We ran ωB97M-V//ωB97X-D3(BJ) on the gas-phase reaction CHFCl⁻ → CFCl + H⁻ (remark: not checked against measurements) and found that its ΔE of dissociation at 0 K is 3.55 eV.

When the gas-phase dissociation SiF3(OEt)⁺ → SiF2(OEt)⁺ + F is calculated with ωB97M-V//ωB97X-D3(BJ) (remark: not checked against measurements), the ΔE of dissociation at 0 K is 3.89 eV.

When bond cleavage in gaseous SiClBr<sub>2</sub>⁻ yielding SiClBr⁻ and a neutral Br atom is calculated with ωB97M-V//ωB97X-D3(BJ) (remark: not checked against measurements), the ΔE of dissociation at 0 K is 3.90 eV.

When the gas-phase dissociation Ti(O)H⁻ → TiO⁻ + H is calculated with ωB97M-V//ωB97X-D3(BJ) (remark: not checked against measurements), the ΔE of dissociation at 0 K is 2.49 eV.

We ran ωB97M-V//ωB97X-D3(BJ) on the gas-phase dissociation SiMe(OSiH3)⁻ → SiMe⁻ + SiH3O (remark: not checked against measurements) and found that its ΔE of dissociation at 0 K is 4.99 eV.

When the gas-phase dissociation IrMeF⁺ (rearranged) → IrF⁺ + CH3 is calculated with ωB97M-V//ωB97X-D3(BJ) (remark: not checked against measurements), the ΔE of dissociation at 0 K is 3.38 eV.

We ran ωB97M-V//ωB97X-D3(BJ) on the gas-phase dissociation Ru(chd)(CO)⁺ → Ru(CO) + chd⁺ (chd: 1,3-cyclohexadiene) (remark: not checked against measurements) and found that its ΔE of dissociation at 0 K is 3.81 eV.

When the AlOF⁺ + F dissociation pathway of isolated AlOF<sub>2</sub>⁺ is calculated with ωB97M-V//ωB97X-D3(BJ) (remark: not checked against measurements), the ΔE of dissociation at 0 K is 3.13 eV.

We ran ωB97M-V//ωB97X-D3(BJ) on the gas-phase dissociation SiFClBrI⁻ → SiFBrI + Cl⁻ (remark: not checked against measurements) and found that its ΔE of dissociation at 0 K is 2.32 eV.

When the fragmentation pathway [AsFBr]⁺ → AsF + [Br]⁺ (gas phase) is calculated with ωB97M-V//ωB97X-D3(BJ) (remark: not checked against measurements), the ΔE of dissociation at 0 K is 5.73 eV.

We ran ωB97M-V//ωB97X-D3(BJ) on the fragmentation pathway [SiH<sub>3</sub>(OH)]⁺ → SiH<sub>2</sub>(OH) + [H]⁺ (gas phase) (remark: not checked against measurements) and found that its ΔE of dissociation at 0 K is 6.57 eV.

We ran ωB97M-V//ωB97X-D3(BJ) on the gas-phase dissociation SiMe2(tBu)⁻ → SiMe2⁻ + tBu (remark: not checked against measurements) and found that its ΔE of dissociation at 0 K is 2.88 eV.

When the fragmentation pathway [CoBr(CO)<sub>2</sub>]⁺ → Co(CO)<sub>2</sub> + [Br]⁺ (gas phase) is calculated with ωB97M-V//ωB97X-D3(BJ) (remark: not checked against measurements; the double hybrid and the other functionals disagree), the ΔE of dissociation at 0 K is 6.62 eV.

When the gas-phase dissociation SnF4(SMe2)⁺ (in loosely held pieces) → SnF3(SMe2) + F⁺ is calculated with ωB97M-V//ωB97X-D3(BJ) (remark: not checked against measurements), the ΔE of dissociation at 0 K is 12.82 eV.

We ran ωB97M-V//ωB97X-D3(BJ) on the gas-phase reaction RuH<sub>2</sub>F⁻ → RuHF + H⁻ (remark: not checked against measurements; a ground state's spin is unsure) and found that its ΔE of dissociation at 0 K is 3.76 eV.

When the gas-phase dissociation Se(NMe2)(OH)⁺ → Se(OH) + NMe2⁺ is calculated with ωB97M-V//ωB97X-D3(BJ) (remark: not checked against measurements; a ground state's spin is unsure; the ion is taken intact, though it has a lower isomer), the ΔE of dissociation at 0 K is 3.27 eV.